Simulation summary

formula & space group & case & theory & remark & surface energy [J/m²] & observed \\
\hline
CuNb$_{6}$Ni(100) surface & I4/mmm & 4.6 Å slab & DFT-PBEsol & - & 2.27 & - \\
Mg2C3 & C2/m & (100) surface, 4.7 Å film & r2SCAN+D3(BJ) & doubtful: it includes the strain energy of another functional's geometry & 1.64 & - \\
fcc Rh(001) surface & - & 9.4 Å slab & DFT (r2SCAN) & - & 2.61 & - \\
Nb5AlSn2 & I4/mcm & (101) surface, 9.2 Å film & HISS & doubtful: it includes the strain energy of another functional's geometry & 2.04 & - \\
NbSn$_{2}$(101) surface & I4/mcm & 10.8 Å slab & PET-OMat-S (machine-learned potential) & - & 1.02 & - \\
Nb(10$\bar{1}$0) surface & P6$_{3}$/mmc & 9.4 Å slab & DFT (r2SCAN) & - & 2.25 & Nb (Im-3m): mean surface energy = 2.1 J/m² (high temperature, printed temperature unit doubtful) \\
CoRh(110) surface & I4$_{1}$/amd & 9.0 Å slab & DFT (r2SCAN) & - & 2.35 & - \\
Hf$_{2}$RuSi$_{2}$(100) surface & P4/mbm & 12.5 Å slab & MACE-MPA-0 (machine-learned potential) & - & 2.20 & - \\